First-principles data

Crystal; System; Functional; Intrinsic atomic orbital partial charge on calcium [e]; IAO charge on the SO4 ligand [e]; Mean IAO partial charge on the H₂O ligands [e]; IAO partial charge of the OH ligand [e]; q_IAO(most positive H) [e]
[Ca(SO4)(OH)(H2O)5]⁻(aq); "distorted pentagonal bipyramidal, singlet, ligand bound by 1 sulfuryl O; ligand, in any protonation state: sulfate"; ωB97M-V/SMD//B3LYP-D4 with no outer waters; 1.77; -1.77; -0.05; -0.73; 0.428